compound, space group, theory, result
CsRbY₂S₄, "P6̄m2, no. 187", r²SCAN+rVV10, m*_DOS (electrons) 1.3 mₑ; effective conduction band density of states (300 K) 3.6e+19 cm⁻³; energy distance from the lowest conduction band to the next 0.29 eV; valence-band hole effective mass 1.2 mₑ; hole DOS effective mass 3.8 mₑ; effective valence band density of states (300 K) 1.8e+20 cm⁻³
Tl₂ThI₂Br₄, "C2/m, no. 12", r²SCAN+rVV10, m*_DOS (electrons) 2.2 mₑ; effective conduction band density of states (300 K) 8.1e+19 cm⁻³; energy distance from the lowest conduction band to the next 0.06 eV; valence-band hole effective mass 2.3 mₑ; hole DOS effective mass 6.2 mₑ; effective valence band density of states (300 K) 3.9e+20 cm⁻³
Na₃AgH₄, "Pmn2₁, no. 31", r2SCAN meta-GGA, m*_DOS (electrons) 1.3 mₑ; effective conduction band density of states (300 K) 3.8e+19 cm⁻³; energy distance from the lowest conduction band to the next 0.47 eV; valence-band hole effective mass 1.2 mₑ; hole DOS effective mass 1.9 mₑ; effective valence band density of states (300 K) 6.7e+19 cm⁻³
K₃ScSb₂S₆, "C2/m, no. 12", r²SCAN+rVV10, m*_DOS (electrons) 1.3 mₑ; effective conduction band density of states (300 K) 3.5e+19 cm⁻³; energy distance from the lowest conduction band to the next 0.70 eV; valence-band hole effective mass 0.76 mₑ; hole DOS effective mass 5.5 mₑ; effective valence band density of states (300 K) 3.3e+20 cm⁻³
Pb2MgSnCl8, P2/m, r²SCAN+rVV10, m*_DOS (electrons) 1.6 mₑ; effective conduction band density of states (300 K) 5.1e+19 cm⁻³; energy distance from the lowest conduction band to the next 0.19 eV; valence-band hole effective mass 1.3 mₑ; hole DOS effective mass 2.1 mₑ; effective valence band density of states (300 K) 7.9e+19 cm⁻³
Ac₂(CN₂)S₂, "C2/m, no. 12", r2SCAN meta-GGA, m*_DOS (electrons) 3.5 mₑ; effective conduction band density of states (300 K) 1.6e+20 cm⁻³; energy distance from the lowest conduction band to the next 0.63 eV; valence-band hole effective mass 1.3 mₑ; hole DOS effective mass 3.0 mₑ; effective valence band density of states (300 K) 1.3e+20 cm⁻³
α-Zn₂SiO₄, -, r2SCAN meta-GGA, m*_DOS (electrons) 0.39 mₑ; effective conduction band density of states (300 K) 6.1e+18 cm⁻³; energy distance from the lowest conduction band to the next 2.74 eV; valence-band hole effective mass 5.0 mₑ; hole DOS effective mass 4.0 mₑ; effective valence band density of states (300 K) 2e+20 cm⁻³
Rb₂PdCl₄, "P4/mmm, no. 123", r²SCAN+rVV10, m*_DOS (electrons) 1.9 mₑ; effective conduction band density of states (300 K) 6.7e+19 cm⁻³; energy distance from the lowest conduction band to the next 3.79 eV; valence-band hole effective mass 6.1 mₑ; hole DOS effective mass 14 mₑ; effective valence band density of states (300 K) 1.4e+21 cm⁻³
CsAgPaTe₃, "P2₁/m, no. 11", r²SCAN+rVV10, m*_DOS (electrons) 11 mₑ; effective conduction band density of states (300 K) 8.7e+20 cm⁻³; energy of the next same-spin conduction band above the lowest conduction band 0.04 eV; hole DOS effective mass 17 mₑ; effective valence band density of states (300 K) 1.8e+21 cm⁻³; VB1–VB2 splitting in the spin channel of the VBM 0.03 eV
CaMgCo₂F₈, "Cmmm, no. 65", r²SCAN+U, m*_DOS (electrons) 32 mₑ; effective conduction band density of states (300 K) 4.5e+21 cm⁻³; energy of the next same-spin conduction band above the lowest conduction band 0.08 eV; hole DOS effective mass 23 mₑ; effective valence band density of states (300 K) 2.8e+21 cm⁻³; VB1–VB2 splitting in the spin channel of the VBM 0.00 eV
Tl₃MgNi₂F₉, "P3̄m1, no. 164", r²SCAN+U, m*_DOS (electrons) 3.2 mₑ; effective conduction band density of states (300 K) 1.4e+20 cm⁻³; energy of the next same-spin conduction band above the lowest conduction band 0.18 eV; valence-band hole effective mass 1.9 mₑ; hole DOS effective mass 6.0 mₑ; effective valence band density of states (300 K) 3.7e+20 cm⁻³
TlMnNpCl₆, "P3̄1c, no. 163", r²SCAN+U+rVV10, m*_DOS (electrons) 16 mₑ; effective conduction band density of states (300 K) 1.5e+21 cm⁻³; energy of the next same-spin conduction band above the lowest conduction band 0.00 eV; energy separation to the opposite-spin conduction band minimum 0.79 eV; hole DOS effective mass 16 mₑ; effective valence band density of states (300 K) 1.6e+21 cm⁻³
C17H20AlNS, P-1, r²SCAN+rVV10, m*_DOS (electrons) 8.7 mₑ; effective conduction band density of states (300 K) 6.5e+20 cm⁻³; energy distance from the lowest conduction band to the next 0.02 eV; valence-band hole effective mass 12 mₑ; hole DOS effective mass 9.9 mₑ; effective valence band density of states (300 K) 7.8e+20 cm⁻³
Cd₂TeSe, "P3m1, no. 156", r²SCAN+rVV10, m*_DOS (electrons) 0.098 mₑ; effective conduction band density of states (300 K) 7.7e+17 cm⁻³; energy distance from the lowest conduction band to the next 1.70 eV; valence-band hole effective mass 0.77 mₑ; hole DOS effective mass 1.4 mₑ; effective valence band density of states (300 K) 4.2e+19 cm⁻³
Na₅RuO₅, "C2/m, no. 12", r2SCAN meta-GGA, m*_DOS (electrons) 1.7 mₑ; effective conduction band density of states (300 K) 5.7e+19 cm⁻³; energy of the next same-spin conduction band above the lowest conduction band 0.77 eV; valence-band hole effective mass 9.8 mₑ; hole DOS effective mass 14 mₑ; effective valence band density of states (300 K) 1.3e+21 cm⁻³
MgGaVO₄, "P4₁22, no. 91", r²SCAN+U, m*_DOS (electrons) 4.3 mₑ; effective conduction band density of states (300 K) 2.2e+20 cm⁻³; energy of the next same-spin conduction band above the lowest conduction band 0.00 eV; valence-band hole effective mass 12 mₑ; hole DOS effective mass 7.9 mₑ; effective valence band density of states (300 K) 5.6e+20 cm⁻³
CsKUF₆, "P312, no. 149", r²SCAN+U, m*_DOS (electrons) 38 mₑ; effective conduction band density of states (300 K) 5.8e+21 cm⁻³; energy of the next same-spin conduction band above the lowest conduction band 0.00 eV; energy separation to the opposite-spin conduction band minimum 0.57 eV; hole DOS effective mass 28 mₑ; effective valence band density of states (300 K) 3.7e+21 cm⁻³
C₈H₁₀Cl₂N₆Zn, "C2/c, no. 15", r²SCAN+rVV10, m*_DOS (electrons) 2.8 mₑ; effective conduction band density of states (300 K) 1.2e+20 cm⁻³; energy distance from the lowest conduction band to the next 0.11 eV; valence-band hole effective mass 5.2 mₑ; hole DOS effective mass 7.7 mₑ; effective valence band density of states (300 K) 5.4e+20 cm⁻³
K2Sr3Si3O10, C2/c, r2SCAN meta-GGA, m*_DOS (electrons) 0.45 mₑ; effective conduction band density of states (300 K) 7.5e+18 cm⁻³; energy distance from the lowest conduction band to the next 1.25 eV; valence-band hole effective mass 4.5 mₑ; hole DOS effective mass 4.8 mₑ; effective valence band density of states (300 K) 2.6e+20 cm⁻³
Li₃VCl₆, "C2, no. 5", r²SCAN+U, m*_DOS (electrons) 4.8 mₑ; effective conduction band density of states (300 K) 2.6e+20 cm⁻³; energy of the next same-spin conduction band above the lowest conduction band 1.42 eV; energy separation to the opposite-spin conduction band minimum 1.24 eV; valence-band hole effective mass 4.8 mₑ; hole DOS effective mass 3.4 mₑ
SnN₂F₄, "P1̄, no. 2", r²SCAN+rVV10, m*_DOS (electrons) 1.9 mₑ; effective conduction band density of states (300 K) 6.6e+19 cm⁻³; energy distance from the lowest conduction band to the next 3.51 eV; valence-band hole effective mass 6.2 mₑ; hole DOS effective mass 9.9 mₑ; effective valence band density of states (300 K) 7.8e+20 cm⁻³
Ca₈Zn₄Ge₅Si₃O₂₈, "P1, no. 1", r2SCAN meta-GGA, m*_DOS (electrons) 0.43 mₑ; effective conduction band density of states (300 K) 7.1e+18 cm⁻³; energy distance from the lowest conduction band to the next 1.65 eV; valence-band hole effective mass 7.4 mₑ; hole DOS effective mass 6.3 mₑ; effective valence band density of states (300 K) 3.9e+20 cm⁻³
Ca₂Te₂O₇, "Cm, no. 8", r2SCAN meta-GGA, m*_DOS (electrons) 2.2 mₑ; effective conduction band density of states (300 K) 8.3e+19 cm⁻³; energy distance from the lowest conduction band to the next 1.37 eV; valence-band hole effective mass 3.7 mₑ; hole DOS effective mass 5.5 mₑ; effective valence band density of states (300 K) 3.3e+20 cm⁻³
Ag₂HgSnTe₂S₂, "C2, no. 5", r²SCAN+rVV10, m*_DOS (electrons) 0.077 mₑ; effective conduction band density of states (300 K) 5.3e+17 cm⁻³; energy distance from the lowest conduction band to the next 1.94 eV; valence-band hole effective mass 0.73 mₑ; hole DOS effective mass 1.4 mₑ; effective valence band density of states (300 K) 4e+19 cm⁻³